Computed values

compound	space group	case	functional	remark	result
hydroxylated monoclinic ZrO2(-111), with 4.5 bridging OH per nm²	-	reaction O-Zr(NMe2)3* + OH → O-Zr(NMe2)2(OH)* + NMe2 (ligand's substitution by a radical; following O-H* + Zr(NMe2)4 → O-Zr(NMe2)3* + HNMe2; the grafted Zr is bonded to two O of the surface), 1.33 nm² cell	r2SCAN+rVV10	not checked against measurements	reaction energy with both reactants and products at infinite separation -1.92 eV
bare Cu(100)	-	ordered monolayer of the alcohol C10H5F17O (R-OH → RO* + ½ H2, R = 1H,1H,2H,2H-perfluorodecyl), 3.16 molecules per nm², 1 per cell	rev-vdW-DF2	this kind of calculation missed its lab check	monolayer thickness (top atom of the uncoated surface to top atom of the molecules, excluding H) 12.4 Å
bond-breaking step MoCl$_{5}$* → MoCl$_{4}$* + chlorine adatom on molybdenum (110) with a preadsorbed CO density of 5.3 nm⁻²	-	1.12 nm² surface supercell	r2SCAN+rVV10//rev-vdW-DF2	the same calculation in rev-vdW-DF2 missed its lab check on clean surfaces' barriers; the clean surface's value is doubtful	TS energy shift, covered minus clean surface, gas-referenced 1.09 eV
CuCl (110) surface	-	ligand transfer Cl* + HCOOH → HCOO* + HCl, which hands HCOO to a top Cu atom (originally bonded to 3 Cl), surface unit cell of 1.60 nm²	rev-vdW-DF2//r2SCAN+rVV10	not checked against measurements; the whole slab distorted, so it may not be the real surface	pre-reaction adsorption energy, negative for a bound state -0.53 eV; energy of the separated products relative to the separated reactants 0.54 eV; final-state energy before desorption, relative to the separated reactants 0.32 eV; ΔE$_{des}$ of the gaseous product 0.23 eV
hydroxylated monoclinic HfO2(001), with 7.6 bridging OH per nm²	-	N atom (in C8H25N4Sn; bonded to 2 C and Sn, and to Hf of the surface) of reacted Sn(NMe2)4 (turned into C8H25N4Sn (with H from the slab, on Hf and O)), coverage 0.95 per nm²	PBEsol ΔSCF on r2SCAN+rVV10 geometries	its lab check passed, but had no case like this; other products may be lower	E$_{B}$(N 1s) (adsorbate-free surface E$_{vac}$ = 0, calibrated to one experimental line) 403.42 eV
monolayer boron phosphide on a polar monolayer of α-In2Se3-type Ga2Se3	-	2×2 on √3×√3 cells, rotated by 30°, the polar layer strained to fit, the polar layer's dipole away from boron phosphide, which lies on its sixfold side	rev-vdW-DF2	not checked against measurements	change in electrostatic potential from the vacuum below to the vacuum above -0.890 V
amorphous hydrogenated silicon carbonitride (a-SiCN:H) containing 21 at.% hydrogen (Si$_{46}$N$_{32}$C$_{26}$H$_{28}$ model)	-	reaction Si-H + H2 → Si-H + H2 of one molecule with one Si-H bond, at one 1.49 Å Si–H bond selected for a low transition-state energy, attacked Si coordinated by 1 H, 1 N and 2 C, leaving H by 1 Si	r2SCAN+rVV10	barely checked against measurements; the glass is a bond-switching model; other bonds change too; this glass's gap and easiest reactions may be those of defects; probably about 0.2 eV too low, to judge by coupled cluster on molecules	transition-state energy relative to the gas-phase molecule and pristine glass 2.16 eV; ΔE‡ relative to the molecule's lowest minimum beside the bond 2.30 eV
a-InGaZnO (In:Ga:Zn = 1:4:1)	-	O atom (neighbours Ga at 1.90 Å (which has 4 O), Ga at 1.99 Å (5 O), In at 2.14 Å (6 O), In at 2.60 Å (5 O); 2.51 Å from the defect) at an O vacancy (charge 0; the missing O was bonded to 1 In and 2 Ga; nearest metals Ga at 1.3 Å, In at 1.9 Å, Ga at 2.0 Å, Zn at 3.3 Å and Ga at 3.4 Å), spectral broadening 1 eV, measured ZnO peak used as the energy calibration standard	r2SCAN with half a core hole	such values missed their lab check; a learned potential made the glass	X-ray absorption onset E$_{onset}$ at the O K edge (0.25 Mb criterion) 531.46 eV; spectral centroid E$_{c}$ of the oxygen K-edge absorption in the range 528 to 548 eV 538.80 eV; energy of the 1st of 3 peaks in the oxygen K-edge X-ray absorption spectrum 534.1 eV; energy of the 2nd of 3 peaks in the O K-edge XANES 537.2 eV; O K-edge XAS peak energy E$_{peak}$ (3rd of 3) 542.1 eV
amorphous InGaZnO4 (cooled at 3 K/ps)	-	O atom (bonded to 1 Ga and 3 Zn; 2.70 Å from the defect) at an O vacancy holding one H (charge -1; as H on metal; the missing O was bonded to 2 In and 2 Zn; nearest metals In at 1.7 Å, Zn at 1.9 Å, In at 2.1 Å, Zn at 2.4 Å and Ga at 3.4 Å)	HSE06 on r2SCAN geometries	such values missed their lab check; a learned potential made the glass; it may ionize in a larger cell; metals trap two of the electrons, and in HSE06 such forms are almost never as stable as charge +1	C_Q(¹⁷O) -2.91 MHz
cubic ScAl$_{3}$	Pm-3m, no. 221	rhenium at the aluminum position	optB86b-vdW on r2SCAN geometries	not checked against measurements	defect formation energy of dissolved Re, chemical potentials fixed by bulk Re and bulk Al 0.61 eV
cubic Sc2O3	Ia-3	Al on Sc's site, on the Sc site with 6 O neighbours at a mean 2.12 Å, net spin 1 μB at charge +1 and 0 μB at charge 0, in a metastable form at charge 0	r2SCAN + one-dimensional multiphonon theory with HSE06 coupling	from an extrapolated curve; such values missed their lab check badly, and real capture can be far faster	direct MPE hole capture cross section at 300 K (initial charge 0) 3.9e-17 cm²
dissociation of adsorbed N$_{2}$H$_{4}$ into NH$_{2}$NH* and H* on Ru(10-15) bearing 1.2 2,3-dimethyl-1,3-butadiene per nm²	-	1.69 nm² cell, dmbd: 2,3-dimethylbutadiene	harmonic transition-state theory on rev-vdW-DF2	this method missed its lab check on clean surfaces' barriers; any barrier to entering the layer is left out	log10(s$_{r}$) at 300 °C, with s$_{r}$ the reactive sticking coefficient without blocking by the layer 0.0
otherwise clean AlAs(110)	-	reaction CH3* → CH2* + H* (decomposition of an adsorbed fragment; the group's H moves to a surface Al atom that is two bonds from its site, and its C atom bonds to a surface As atom that is bonded to its site) at two bonded surface atoms (Al-CH3 and As-H), 1.36 nm² surface cell	r2SCAN+rVV10	-	length of the new hydrogen–aluminum bond in the reaction product 1.59 Å; length of the new carbon–arsenic bond in the reaction product 1.99 Å
hydroxylated tetragonal SrTiO$_{3}$(001), SrO termination, with 3.3 and 3.3 nm⁻² of two-Sr-bridging and lattice OH, respectively	-	etch step *Ti + *OH + HF(g) → *Ti-F + H2O(g) (HF turning OH into H2O, with its F going to Ti), surface unit cell of 1.21 nm²	RPBE//r2SCAN+rVV10	not checked against measurements; the surface is metastable, as it has a lower form	energy of the separated products relative to the separated reactants -0.55 eV
cubic Y2O3	Ia-3	Zr on Y's site next to interstitial O, in its lowest form at each charge	HSE	not checked against measurements	relaxation volume for q = -2, E$_{F}$ at the VBM 4.7 Å3; relaxation volume of the defect with charge -2, electron chemical potential at the CBM -4.5 Å3
transition state of the gas-phase ligand exchange Mo((CH3)3CN)2(N(CH3)2)2 + SiH2Cl2 → Mo((CH3)3CN)2(N(CH3)2)Cl + SiH2ClN(CH3)2	-	on the singlet potential energy surface	ωB97X-D3(BJ)	-	d(Si–N) of the forming bond 1.91 Å; Mayer bond order of the developing silicon–nitrogen bond 0.76
GaP	-	platinum at the gallium position	DD-RSH-CAM	-	nearest-neighbour Pt–P distance, charge state -2 2.30 Å; Pt displacement from the ideal lattice site, charge state -2 0.08 Å; nearest-neighbour Pt–P distance, charge state -3 2.26 Å; Pt displacement from the ideal lattice site, charge state -3 0.03 Å
gas-phase reaction CoCp2 + Si(NH2)4 → Co(NH2)Cp + Si(NH2)3(cyclo[CHCHCHCHCH])	-	second reactant: a molecular model of an amino group; surface modeled: silicon nitride	ωB97M-V//ωB97X-D3(BJ)	not checked against measurements	enthalpy change of the reaction at 298 K 169.2 kJ/mol; Gibbs free energy of reaction at 100 °C and 1 bar 144.8 kJ/mol; Gibbs free energy of reaction at 200 °C and 1 bar 138.3 kJ/mol; Gibbs free energy of reaction at 300 °C and 1 bar 131.8 kJ/mol; Gibbs free energy of reaction at 400 °C and 1 bar 125.3 kJ/mol
a Ge dangling bond (backed by two Si and one Ge) with N in place of the Ge near the interface of SiO2 on relaxed Si0.75Ge0.25(001)	-	0.9 Å into the Si0.75Ge0.25 from interface 1	r²SCAN	one site in one model; shallow levels aren't counted	charge state with the lowest formation energy at every Fermi level in the Si$_{0.75}$Ge$_{0.25}$ gap 0.00 e
Ir	Fm-3m	randomly placed Ru atoms on Ir sites, 12.0 per 100 lattice sites	GGA-PBEsol	-	root-mean-square displacement of atoms from their ideal lattice positions 0.02 Å; largest principal strain against the perfect crystal at equal volume, in any cell, uncertain by up to 2 points 0.1 %
a-InGaZnO (In:Ga:Zn = 4:1:1)	-	O atom (bonded to 2 In and 1 Ga; 2.77 Å from the defect) at an O vacancy holding one H (charge +1; as H on metal; the missing O was bonded to 4 In; nearest metals In at 2.1 Å, In at 2.3 Å, In at 2.5 Å, In at 2.6 Å and Ga at 3.3 Å)	LAK on r2SCAN geometries	such values missed their lab check; a learned potential made the glass	C_Q(¹⁷O) 5.14 MHz
amorphous phase of La$_{2}$Si$_{2}$O$_{7}$	-	reaction Si-O + HBr → Si-Br + H-O of one molecule with one Si-O bond, attack on Si bonded to 4 O, cleaving one typical 1.66 Å bond to O that bridges 2 Si at 118°	r2SCAN+rVV10	barely checked against measurements; a learned potential made the glass; other bonds change too; probably about 0.2 eV too low, to judge by coupled cluster on molecules; the search is unsure in glasses with a metal; the highest of 3 saddles; includes the molecule's move from another atom, where it may react more easily; next to no barrier is left with zero-point energy; a higher saddle may lie on the way	ΔE‡ relative to the molecule's lowest minimum beside the bond 0.03 eV
orthorhombic ordered Mg$_{0.5}$Zn$_{0.5}$O	Pmc2$_{1}$, no. 26	tantalum at the zinc position, chemically ordered alloy, growth conditions giving the lowest formation energy, Δμ(Ta) = -3.13 eV, Δμ(Zn) = 0 eV with respect to elemental Ta and Zn	r2SCAN with HSE06 band edges	a lower state may be missing; the host itself is unstable; the chemical potentials are unsure; an unsure finite-size correction; not checked against measurements	energy of formation for net charge +3 with the electron chemical potential at the VBM -5.82 eV; energy of formation for net charge +2 with the electron chemical potential at the VBM -2.51 eV; defect formation energy at mid-gap -0.02 eV
cleavage of hydrogen from surface-bound CH$_{3}$NH$_{2}$, with CH$_{2}$NH$_{2}$ and H both staying adsorbed, on Ni$_{2}$Al$_{3}$(10-11) terminated by aluminum	-	-	harmonic transition-state theory on optB88-vdW//rev-vdW-DF2	the same calculation in rev-vdW-DF2 missed its lab check on barriers	base-10 logarithm of the forward reaction rate constant in s⁻¹ at 200 °C -1.2; base-10 logarithm of the forward reaction rate constant in s⁻¹ at 300 °C 1.1; base-10 logarithm of the forward reaction rate constant in s⁻¹ at 400 °C 2.7; log10 of the backward rate constant in site⁻¹ s⁻¹ at 300 °C and unit coverages -4.0; base-10 logarithm of the reactive sticking coefficient at 300 °C -4.5